DFT results

crystal	system	method	remark	electronic energy change of the reaction, ΔE [eV]	ΔG_rxn (200 °C, each gas at 1 bar) [eV]	ΔG_rxn (300 °C, each gas at 1 bar) [eV]	ΔG_rxn (400 °C, each gas at 1 bar) [eV]
reaction [Cu(Me-amd)]2(g) → 2 Cu(s) + 7/2 C(s) + 2 N2(g) + 9/2 CH4(g)	Me-amd: N,N'-dimethylacetamidinate	optB88-vdW//rev-vdW-DF2	this method missed its lab check, putting depositions too far uphill	-3.77	-7.77	-8.50	-9.22
reaction Ni(EtCp)2(g) + SiH3Cl(g) → NiSi(s) + 2 cyclo[C(CHCH3)CHCHCHCH](g) + 2 H2(g) + HCl(g)	-	r2SCAN+rVV10//rev-vdW-DF2	this method missed its lab check, putting depositions too far uphill	1.70	-0.52	-0.91	-1.30
reaction 2 Ni(EtCp)2(g) + 3 [Al(CH3)2Cl]2(g) + 5/2 H2(g) → Ni2Al3(s) + 3 Al(CH3)Cl2(g) + 4 cyclo[C(CHCH3)CHCHCHCH](g) + 9 CH4(g)	-	r2SCAN+rVV10//rev-vdW-DF2	this method missed its lab check, putting depositions too far uphill	-0.70	-6.13	-7.25	-8.33
reaction Ni(acac)2(g) + 3 O2(g) → Ni(s) + 10 CO(g) + 7 H2(g)	acac: acetylacetonate	optB88-vdW//rev-vdW-DF2	this method missed its lab check, putting depositions too far uphill	1.22	-9.61	-11.47	-13.33
reaction Co(iPr-amd)2(g) + 9/10 (CH3)3CNH2(g) → Co(s) + 9/10 CH3C(CH2)NH2(g) + 39/10 CH3CH2CH3(g) + 6/5 CHCNH2(g) + 14/5 HCN(g)	iPr-amd: N,N'-diisopropylacetamidinate	RPBE//rev-vdW-DF2	this method missed its lab check, putting depositions too far uphill	3.36	-2.88	-4.06	-5.23
reaction 6 AlH3(N(CH3)3)(g) + WCl6(g) → W(s) + 6 AlCl(g) + 6 N(CH3)3(g) + 9 H2(g)	-	rev-vdW-DF2	this method missed its lab check, putting depositions too far uphill	3.72	-5.91	-7.77	-9.64
the reaction 1/2 [Cu(Me-amd)]2(g) + 2 [AlH(CH3)2]2(g) → CuAl(s) + Al(Me-amd)(CH3)2(g) + 2 Al(CH3)3(g) + 2 H2(g)	Me-amd: N,N'-dimethylacetamidinate	rev-vdW-DF2	this method missed its lab check, putting depositions too far uphill	-1.14	-3.02	-3.38	-3.75
reaction 2/3 Al(CH3)3(g) + MoO2I2(g) → Mo(s) + 2/3 AlI3(g) + 2 CO(g) + 3 H2(g)	-	optB88-vdW//rev-vdW-DF2	this method missed its lab check, putting depositions too far uphill	2.99	0.13	-0.34	-0.82
reaction Ir(C2H4)2Cp(g) + 11/4 O3(g) → Ir(s) + 3/4 CpH(g) + 2 C2H4(g) + 5/4 CO2(g) + 11/4 O2(g) + 1/4 H2O(g)	-	rev-vdW-DF2	this method missed its lab check, putting depositions too far uphill	-9.38	-11.81	-12.30	-12.78
reaction Rh(C2H4)2Cp(g) + 5 NH3(g) → Rh(s) + 2 C2H4(g) + 5 HCN(g) + 15/2 H2(g)	-	optB88-vdW//rev-vdW-DF2	this method missed its lab check, putting depositions too far uphill	9.76	2.32	1.15	-0.03
reaction Ru(C6H6)(chd)(g) + Al(CH3)3(g) → RuAl(s) + 37/18 C6H6(g) + 8/3 CH4(g)	chd: 1,3-cyclohexadiene	r2SCAN+rVV10//rev-vdW-DF2	this method missed its lab check, putting depositions too far uphill	-4.06	-5.50	-5.79	-6.08
reaction Cu(hfac)2(g) + 4 [AlH(CH3)2]2(g) → CuAl2(s) + 2 AlH2(hfac)(g) + 4 Al(CH3)3(g) + 4 CH4(g)	hfac: hexafluoroacetylacetonate	rev-vdW-DF2	this method missed its lab check, putting depositions too far uphill	-3.58	-6.83	-7.51	-8.17
overall reaction TiBr₄(g) + 6 SiH₂I₂(g) = TiSi₂(s) + 4 SiBrI₃(g) + 6 H₂(g)	-	RPBE//rev-vdW-DF2	this method missed its lab check, putting depositions too far uphill	0.98	-0.23	-0.44	-0.67
the reaction Ni(CH2CHCH2)Cp(g) + AlI3(g) → NiAl(s) + CpH(g) + 1/2 CH2CHCHCH2(g) + 1/2 C2H2(g) + 3/2 I2(g)	-	r2SCAN+rVV10//rev-vdW-DF2	this method missed its lab check, putting depositions too far uphill	2.63	1.58	1.38	1.18
reaction 3 HfCl4(g) + 4 NH3(g) → Hf3N4(s) + 12 HCl(g)	-	rev-vdW-DF2	this method missed its lab check, putting depositions too far uphill	8.04	4.40	3.89	3.36
the reaction Co(CO)3(NO)(g) + 2 SiH3N(CH3)2(g) → CoSi2(s) + HN(CH3)2(g) + HCN(g) + 4 CO(g) + 7/2 H2(g) + NH3(g)	-	r2SCAN+rVV10//rev-vdW-DF2	this method missed its lab check, putting depositions too far uphill	2.59	-2.57	-3.53	-4.48